* trigonal InAlNSb in P3m1, No. 156, neutral Sb-on-Al antisite defect, 36-atom supercell: DFT-PBE density of states N(E) averaged over approximately E_F ± 0.4 eV 0.261 states/eV per atom
* stishovite (SiO2) in P42/mnm, No. 136, (001)-oriented surface, thickness t = 6.7 Å: HSE06@PBE valence band maximum below the vacuum level 8.33 eV; vs experimental value: SiO2 (amorphous): ionisation energy 9.4 eV
* monoclinic Pb2SnS3 in P21/m, No. 11, Pb-site Ag (site 2 of 2), 1/8 substitution: DFT-PBE unit-cell parameter a 7.210 Å, unit-cell parameter b 4.155 Å, lattice constant c 10.23 Å, average distance from the dopant site to its 6 nearest neighbors 2.894 Å, lattice volume change on a per-atom basis -3.417 %
* hexagonal TiS in P-6m2, No. 187, neutral vacancy on the S sublattice, 36-atom supercell: GFN1-xTB (tight binding) (remark: doubtful: the average over energy may be far from the value at the Fermi level itself, and can even change the other way) density of states N(E) averaged over approximately E_F ± 0.4 eV 2.502 states/eV per atom
* K2Na2H4Se3S in Cm: DFT-PBE direction-averaged hole mass m_h (harmonic mean) 0.900 mₑ, KNaH2S2–KNaH2Se2 mixing energy (Pm endmembers as reference) -1.117 meV/atom
* monoclinic NiPd3SiGe3 in Pm, No. 6: PET-OMat-S (machine-learned potential) heat of formation -0.41 eV per atom
* orthorhombic ordered Sn0.5Ge0.5 in Pmma, No. 51, (100)-oriented surface, H-terminated 8.6 Å slab: DFT-PBEsol surface energy γ relative to the bulk crystal and gas-phase H2 0.352 J/m2
* rhombohedral ordered Ge0.75Si0.25 in R3m, No. 160: vdW-DF-cx calculated largest gap near E_F 0.305 eV, calculated occupied-unoccupied gap 0.305 eV
* CuAu-ordered Ga0.5Al0.5As, neutral interstitial Al, 32-atom supercell, elemental reference states: MACE-MPA-0+D3(BJ) (machine-learned potential) formation enthalpy 1.66 eV
* orthorhombic Cu2CdSnTe2S2 in Fmm2, No. 42: DFT-PBEsol average volume per atom 24.9 Å3/atom
* TaW3 in Fm-3m, (110) surface, 6.7 Å film: DFT-PBEsol density of states N(E) averaged over approximately E_F ± 0.2 eV 0.999 states/eV per atom
* trigonal Sr3Zn6Sb5As in P31m, No. 157: DFT-PBEsol density 5.773 g/cm³, mean NN distance 2.735 Å, unit-cell parameter a 7.681 Å, lattice constant c 7.538 Å, average distance from Sb to its 4 nearest neighbors 2.707 Å, average distance from As to its 4 nearest neighbors 2.556 Å
* tetragonal ordered W0.5Mo0.5GeSi in P4mm, No. 99, Ge-site Ga (next to 1 Mo, 5 Si and 4 W), dopant: Ga, 25%: rev-vdW-DF2 density of states N(E) averaged over approximately E_F ± 0.4 eV 0.246 states/eV per atom
* orthorhombic CrTaO4 in Cmmm, No. 65, (010)-oriented surface, thickness t = 13.1 Å: DFT-PBEsol electron work function 5.18 eV
* rhombohedral Al4HfZrC5 in R3m, No. 160, C-site P (site 4 of 5), 1/15 substitution: DFT-PBEsol ΔE_sub 0.05 eV
* rhombohedral ordered AlP0.5As0.25Sb0.25 in R3m, No. 160, Sb-site Ge, 1/4 substitution: MACE-MPA-0 (machine-learned potential) ΔE_sub 0.40 eV
* orthorhombic TiSiO4 in Cmmm, No. 65, (100)-oriented surface, thickness t = 12.5 Å: LAK conduction band minimum below the vacuum level 6.24 eV
* LiCaN in Pnma, neutral Ca-on-Li antisite, 24-atom cell: DFT-r2SCAN total magnetic moment per cell 0.925 μ_B, largest local spin magnetic moment μ_spin 0.053 μ_B
* TiGeSi in C2/c, (001) surface, 6.5 Å film: DFT-PBEsol surface formation energy 1.93 J/m2
* CoB, thin (010)-oriented layer, ca. 11 Å thick, outermost boron exchanged for phosphorus: DFT-PBEsol density of states N(E) averaged over approximately E_F ± 0.2 eV 0.752 states/eV per atom
* hcp Cu in P63/mmc, No. 194, (0001)-oriented surface, thickness t = 19.1 Å: EAM (force field) surface formation energy 1.85 J/m2; vs experimental value: Cu (Fm-3m): mean surface energy 1.67 J/m²
* MnP, thin (100)-oriented layer, approximately 10 Å thick: DFT-PBEsol density of states N(E) averaged over approximately E_F ± 0.2 eV 0.812 states/eV per atom, spin polarisation in the vicinity of the Fermi level -14.72 %, largest local spin magnetic moment μ_spin 1.859 μ_B
* trigonal ordered Ga0.5Al0.5P in P3m1, No. 156, Al-site Hg, 1/9 substitution: SevenNet-0 (machine-learned potential) ΔE_sub 1.79 eV
* tetragonal ordered Ti0.5Zr0.5N in P4/mmm, No. 123: DFT-PBEsol density of states N(E) averaged over approximately E_F ± 0.4 eV 0.402 states/eV per atom
* monoclinic PdCu2O4 in C2/c, No. 15, neutral vacancy on the Pd sublattice, 28-atom supercell: DFT-PBEsol avg. 1NN radial relaxation around the defect (+ outward, − inward) 0.214 Å, maximum host-atom displacement Δr_max 0.251 Å
* pyrite-type PtBi2, (001)-oriented surface, thickness t = 13.4 Å: DFT-PBE density of states N(E) averaged over approximately E_F ± 0.2 eV 0.357 states/eV per atom
* orthorhombic VWSi4 in Cmmm, No. 65, (010)-oriented surface, thickness t = 3.9 Å: r2SCAN+rVV10 electron work function 4.46 eV
* monoclinic ZrSi2 in C2/c, No. 15, Zr-site Nb, 1/10 substitution: DFT-r2SCAN density of states N(E) averaged over approximately E_F ± 0.4 eV 0.270 states/eV per atom
* SnSTe in P3m1: LDA (VWN) calculated E_g 0.00 eV
* monoclinic ordered Ge0.5Si0.5SO in C2, No. 5: MACE-MPA-0 (machine-learned potential) (remark: doubtful: the cell and its end members may not have kept one structure) GeSiO4–GeSiS4 mixing energy (I-4 endmembers as reference) 83.08 meV/atom
* Ti2N2O in Cmc21: DFT-PBEsol lowest q = 0 optical phonon frequency ν_opt (minus sign if imaginary) 106.6 1/cm, average high-frequency dielectric constant 6.024, n_avg (long-wavelength limit, mean over directions) 2.454
* sulvanite Cu3NbS4, neutral Cu-on-Nb antisite defect, 32-atom supercell: DFT-PBE total magnetic moment per cell 2 μ_B, largest local spin magnetic moment μ_spin 0.256 μ_B